Simulation summary

We ran DFT (PBE) on the (110) surface of Fe3Co2Ni [P4/mmm] (8.1 Å film) and found that its average nearest-neighbor distance is 2.408 Å, its extent of the slab's atomic coordinates along the surface normal is 6.293 Å and its minimum nearest-neighbour distance is 2.363 Å.